First-principles data

When C$_{17}$H$_{15}$ClO$_{2}$ (No. 4) is calculated with r2SCAN+rVV10, the atomic volume is 9.4 A^3/atom. When CdLi$_{2}$Ge (No. 225) is calculated with r²SCAN, the imaginary part of the interband dielectric function at 3 eV is 10 and the imaginary part of the interband dielectric function at 5 eV is 4.4. When PrP2 (P21/c) is calculated with r²SCAN, the imaginary part of the interband dielectric function at 3 eV is 13 and the imaginary part of the interband dielectric function at 5 eV is 12. We ran r²SCAN on Zn$_{5}$Pd$_{6}$V (No. 65) and found that its V 3d PDOS per atom integrated over occupied states is 3.8, its mean energy of the filled vanadium 3d states measured from the Fermi level is -1.58 eV, its Pd 4d PDOS per atom integrated over occupied states is 9.5, its mean energy of the filled palladium 4d states measured from the Fermi level is -3.37 eV, its Zn 3d PDOS per atom integrated over occupied states is 10 and its mean energy of the filled zinc 3d states measured from the Fermi level is -7.43 eV. We ran r²SCAN on PdCu$_{5}$S$_{4}$ (No. 59) and found that its Cu 3d PDOS per atom integrated over occupied states is 9.7, its mean energy of the filled copper 3d states measured from the Fermi level is -2.58 eV, its Pd 4d PDOS per atom integrated over occupied states is 9.1, its mean energy of the filled palladium 4d states measured from the Fermi level is -2.98 eV, its S 3p PDOS per atom integrated over occupied states is 4.8 and its mean energy of the filled sulfur 3p states measured from the Fermi level is -4.31 eV. We ran r2SCAN+rVV10 on Cs3Rb2AgCl6 (C2/m) and found that its energy above hull (E$_{hull}$) is 73 meV per atom, its cohesive energy of the solid is 3.23 eV/atom and its density ρ is 3.56 g/cm³. When Ag$_{15}$Ca$_{2}$Sr$_{2}$ (No. 166) is calculated with r²SCAN, the formation energy from the elements is -0.15 eV/atom. When Tc$_{2}$NaK$_{3}$O$_{8}$ (No. 12) is calculated with HSE06, the max. abs. magnetic moment per Tc atom (within atomic spheres) is 0.42 Bohr magnetons.